Calculated properties

Formula; Space group; System; Functional; Remark; Result
CdAlNO; Pmc2₁; -; r2SCAN+D3(BJ)-ATM; -; ΔEf -1.50 eV/atom
BaSr5SSe3Te2; Cm; -2.4% uniaxial strain along [100]; DFT (PBEsol); -; "ΔE vs. the undeformed cell 4.965 meV per atom; applied uniaxial stress (σ > 0 for tension) -2.119 GPa"
CuGePTe; R3m; -; HSE06 hybrid DFT; -; V/N 23.1 Å³/atom
Mg₂TiAl; P4/mmm; constrained to the Mg₂TiSn lattice; rSCAN; -; computed E_gap 0.00 eV
Zr2PdAl3; R-3m; -; PBEsol+DMFT; -; "maximum long-time d-shell magnetic moment in the paramagnetic phase 0.000 Bohr magnetons; max. instantaneous d moment 0.764 Bohr magnetons; ratio of the quasiparticle effective mass to the band mass 1.002"
Cs₃AgTe; P6₃/m; uniaxially strained by -1% along [0001]; SevenNet-0 (machine-learned potential); without LO-TO splitting; highest Γ-point phonon frequency 191 cm^-1
KIrS₂; P3̄m1; -; DFT (PBEsol); -; "minimum optical phonon frequency ω_min at the Γ point (imaginary modes negative) 98.94 cm^-1; ε∞ (isotropic average) 8.866; static refractive index n(0) averaged over directions 2.978"
Cd₅Se₂Te₃; R3m; -; DFT (PBEsol); -; ΔEf -0.44 eV/atom
Ba₂CrNbS₄O₂; I4/mmm; -; LAK; not the ground state; maximum site-projected spin moment 2.866 Bohr magnetons
Hf₂SiPTe₂; P4̄m2; -; rVV10; -; V/N 23.1 Å³/atom
AgPdCuSn; I4̄m2; -; r2SCAN meta-GGA; -; "crystallographic density Dx 10.17 g cm⁻³; average nearest-neighbor distance ⟨dNN⟩ 2.833 angstrom; lattice parameter a 4.034 angstrom; length of lattice vector c 7.959 angstrom; mean distance d_avg of the 12 nearest atoms from the Ag site 2.840 angstrom"
InAlGa₂TeSe₃; Cm; -; r2SCAN+rVV10; doubtful: it includes the strain energy of another functional's geometry; ΔEf -0.60 eV/atom